Calculated properties

| crystal | system | theory | remark | energy of molecular adsorption, with negative values meaning bound [eV] |
|---|---|---|---|---|
| a-Si3N4 with 4.3 NH2/nm² and 4.3 NH/nm² | Mo(CO)6 adsorbed on a full inhibitor layer of HCOOH (bound by HCOOH + NH2* → CHO2* + NH3; 4.3 per nm²), in-plane cell area 1.16 nm² | rev-vdW-DF2//r2SCAN+rVV10 | not checked against measurements; one patch of a glass that a learned potential made; the slab has a lower form | -0.46 |